Calculated properties

formula & space group & system & theory & remark & result \\
\hline
SnHf$_{2}$Pb$_{3}$O$_{9}$ & No. 6 & - & rSCAN & - & hole effective mass m$_{h}$* harmonically averaged over directions 0.761 m₀ \\
beta-Si3N4 & P63/m & +1% biaxial strain in the (10-10) plane & GFN1-xTB (tight binding) & - & hole effective mass m$_{h}$* harmonically averaged over directions 1.671 m₀; E$_{strain}$ 2.412 meV/atom; ⟨σ$_{∥}$⟩ (tension positive) 3.383 GPa \\
Ga5PAs4 & R3m & - & DFT (PBE) & - & hole effective mass m$_{h}$* harmonically averaged over directions 0.064 m₀ \\
BaPbZr2O6 & P4/mmm & -3% uniaxial strain along [110] & revPBE & - & hole effective mass m$_{h}$* harmonically averaged over directions 1.587 m₀; E$_{strain}$ 8.944 meV/atom; stress along the uniaxial loading direction (positive for tension) -6.277 GPa \\
SrCaO$_{4}$ & No. 12 & - & DFT (PBEsol) & - & hole effective mass m$_{h}$* harmonically averaged over directions 1.288 m₀; isotropic shear modulus μ (Hill approximation) 34.94 GPa; Hill Young's modulus E$_{H}$ 91.46 GPa; highest phonon frequency at q = 0 for the cell used in the calculation 907.2 cm^-1; polycrystalline Poisson's ratio ν (Hill average) 0.309; longitudinal wave speed c$_{L}$ in a polycrystal 5.654 km/s \\
Al$_{7}$P$_{2}$As$_{5}$ & No. 160 & biaxially strained by +1% in the (0001) plane & DFT (LDA) & - & hole effective mass m$_{h}$* harmonically averaged over directions 0.248 m₀ \\
TiZrHf$_{2}$O$_{8}$ & No. 111 & biaxially strained by +2.4% in the (001) plane & PW91 & doubtful & hole effective mass m$_{h}$* harmonically averaged over directions 1.931 m₀ \\
barium monoferrite (Fe$_{2}$BaS$_{4}$) & No. 87 & biaxially strained by +2.4% in the (001) plane & r2SCAN+rVV10 & - & hole effective mass m$_{h}$* harmonically averaged over directions 2.218 m₀; maximum site-projected spin moment 3.262 μ_B \\
InScY$_{2}$N$_{4}$ & No. 166 & biaxially strained by +2% in the (10$\bar{1}$0) plane & DFT (PBE) & - & hole effective mass m$_{h}$* harmonically averaged over directions 0.439 m₀; E$_{strain}$ 10.67 meV/atom; ⟨σ$_{∥}$⟩ (tension positive) 6.206 GPa \\
α-sodium disulfide & - & biaxially strained by +0.8% in the (0001) plane & DFT (PBE) & - & hole effective mass m$_{h}$* harmonically averaged over directions 1.074 m₀; E$_{strain}$ 0.296 meV/atom; ⟨σ$_{∥}$⟩ (tension positive) 0.518 GPa \\
orthorhombic perovskite strontium zirconate & No. 62 & -2% [010] uniaxial strain & DFT (LDA) & doubtful & hole effective mass m$_{h}$* harmonically averaged over directions 3.673 m₀ \\
Si$_{2}$Bi$_{3}$PO$_{14}$ & No. 1 & - & DFT (PBEsol) & doubtful & hole effective mass m$_{h}$* harmonically averaged over directions 3.256 m₀ \\
Ti$_{3}$ZrO$_{8}$ & No. 1 & biaxially strained by -1% in the (001) plane & GFN1-xTB (tight binding) & doubtful: it relaxed to a cell whose proportions differ from the given one's by over 8% & hole effective mass m$_{h}$* harmonically averaged over directions 1.379 m₀; E$_{strain}$ 0.447 meV/atom; ⟨σ$_{∥}$⟩ (tension positive) -0.570 GPa \\
lithium hexachloroniobate & No. 148 & -0.8% [0001] uniaxial strain & DFT (PBEsol) & - & hole effective mass m$_{h}$* harmonically averaged over directions 1.055 m₀; E$_{strain}$ 0.307 meV/atom; stress along the uniaxial loading direction (positive for tension) -0.282 GPa \\
rutile germanium dioxide & - & -3% (001) biaxial strain, out-of-plane dimension fixed & DFT (PBE) & - & hole effective mass m$_{h}$* harmonically averaged over directions 1.271 m₀; E$_{strain}$ 26.10 meV/atom; ⟨σ$_{∥}$⟩ (tension positive) -15.11 GPa \\
HfSc$_{2}$MgO$_{6}$ & No. 44 & - & LAK & doubtful & hole effective mass m$_{h}$* harmonically averaged over directions 1.480 m₀ \\